Calculated properties

DFT-HSE06 gives a freestanding sheet of triclinic InSrBF6 (space group No. 1) (1 layer thick) (remark: doubtful) an ionization potential of 7.69 eV.
DFT-r2SCAN predicts that hexagonal PbHgSr(11-20) (space group No. 186) (d_slab = 10.0 Å) has a nearest-neighbor distance averaged over all atoms of 3.062 Å, a slab thickness between the outermost nuclei of 8.135 Å and a minimum atomic pair distance r_min of 2.921 Å.
DFT-PBEsol gives orthorhombic Ga2Mg4Sr(100) (space group No. 65) (d_slab = 11.3 Å) a surface energy per unit area of 0.91 J m⁻².
DFT-r2SCAN gives tetragonal Ga2AgLiS4 (space group No. 82) an a of 5.666 Å and a length of lattice vector c of 10.34 Å.
DFT-HSE06 gives the (110) surface of RhPt2Al3 (space group P4/mmm) (6.2 Å film) (remark: doubtful: it includes the strain energy of another functional's geometry) a surface energy per unit area of 1.63 J m⁻².
r2SCAN+SOC gives a substitutional scandium dopant (Sc_Au) in gold (Au) (substituted fraction x = 1/27) an electronic density of states near the Fermi level (within about 0.4 eV) of 0.334 states/eV per atom.
DFT-PBEsol gives a palladium-on-copper substitution (Pd_Cu) in tetragonal Al3CuNi2 (space group No. 123) (substituted fraction x = 1/4) an energy of substitution of -1.27 eV.
SevenNet-l3i5 (machine-learned potential) predicts that monoclinic Zn7Ir3(010) (space group No. 12) (d_slab = 7.7 Å) has a surface energy per unit area of 1.22 J m⁻².
DFT-HSE06 gives monoclinic PtSc6Se5(010) (space group No. 12) (d_slab = 5.7 Å) an ionization potential of 3.33 eV.
DFT-PBEsol gives monoclinic CoRuSi2 (space group No. 4) an electronic density of states near the Fermi level (within about 0.2 eV) of 0.597 states/eV per atom, a spin polarisation near the Fermi level of -13.35 % and a maximum spin magnetic moment on a single atom of 0.555 μB.
WC gives hexagonal InLa6Ge2 (space group No. 189) an electronic density of states near the Fermi level (within about 0.4 eV) of 1.175 states/eV per atom.
DFT-PBEsol predicts that orthorhombic CuSbS(010) (space group No. 62) (d_slab = 5.9 Å) has an electron affinity (EA) of 4.64 eV.
DFT-PBEsol gives a magnesium-on-zinc substitution (Mg_Zn) in tetragonal BiZnCoLa2 (space group No. 123) (substituted fraction x = 1/6) an electronic density of states near the Fermi level (within about 0.4 eV) of 0.453 states/eV per atom.
MACE-MPA-0 (machine-learned potential) gives trigonal Co9MoTa2(0001) (space group No. 164) (d_slab = 6.2 Å) a surface energy per unit area of 2.59 J m⁻².
DFT-PBEsol gives hexagonal AuMn4C2As (space group No. 187) a computed bandgap energy of 0.00 eV.
vdW-DF2 gives the (010) surface of Sr3Mg2Au3Sn (space group Amm2) (13.5 Å film) a workfunction of 2.10 eV.
DFT-HSE06 predicts that a neutral silicon vacancy defect (Vac_Si) (site 3 of 4) in orthorhombic Si2CGe (space group No. 26) (supercell of 32 atoms) has an electronic density of states near the Fermi level (within about 0.4 eV) of 0.095 states/eV per atom.
DFT-PBEsol gives orthorhombic YbCs2BrCl3 (space group No. 71) an atomic volume of 35.6 Å³/atom.
SevenNet-0 (machine-learned potential) predicts that a neutral copper vacancy defect (Vac_Cu) in orthorhombic Sn2CuNi (space group No. 51) (supercell size: 32 atoms, reference: pure elements) has a formation enthalpy of 0.51 eV.
HSE12 gives monoclinic BaTeSe2(001) (space group No. 15) (d_slab = 10.8 Å) a computed bandgap energy of 1.60 eV.
AM05 predicts that orthorhombic VZnO3(001) (space group No. 62) (d_slab = 7.5 Å) has a maximum spin magnetic moment on a single atom of 1.557 μB.
r2SCAN+rVV10 predicts that a neutral niobium vacancy defect (Vac_Nb) in tetragonal niobium(V) oxybromide (NbOBr3) (space group No. 113) (supercell size: 40 atoms, reference: pure elements) (remark: doubtful: it includes the strain energy of another functional's geometry) has a formation enthalpy of 9.45 eV.
MS1 predicts that a neutral indium vacancy defect (Vac_In) (site 1 of 5) in monoclinic GaIn5PSb5 (space group No. 8) (supercell size: 36 atoms, reference: pure elements) (remark: doubtful: it includes the strain energy of another functional's geometry) has a formation enthalpy of 2.32 eV.
DFT-HSE06 predicts that a (110) thin film of Al2NiTa (~8 Å thick, indexed on the ordered crystal's axes) has a computed bandgap energy of 0.00 eV.